formula  case  method  remark  principal HFCC A(⁷³Ge), smallest in magnitude [MHz]  intermediate-magnitude principal value of the ⁷³Ge hyperfine tensor [MHz]  principal ⁷³Ge HFCC of greatest magnitude [MHz]
rutile GeO2  V_Ge, charge -2, spin 1, about Ci symmetry, nucleus: Ge with 6 O at 1.77 to 1.95 Å, 3.5 Å from the atom with the most spin, mean of 2 alike  HSE06  the isotropic part lacks core polarization  0.56  0.63  0.67
zinc-blende SiGe  Fe_i, an ordered alloy, charge +1, spin 3/2, about C3v symmetry, nucleus: Ge with 4 Si at 2.40 to 2.47 Å and 1 Fe at 2.78 Å, 2.78 Å from the atom with the most spin, mean of 3 alike  HSE06  the isotropic part lacks core polarization  -2.95  -3.04  -4.44
diamond-cubic Ge  V_Ge, at the measured lattice, charge -3, spin 1/2, about C1 symmetry, nucleus: Ge with 3 Ge at 2.49 to 2.54 Å, 3.19 Å from the atom with the most spin  HSE06  probably depends on the cell's size; sensitive to the k-mesh; the isotropic part lacks core polarization  -138  -139  -153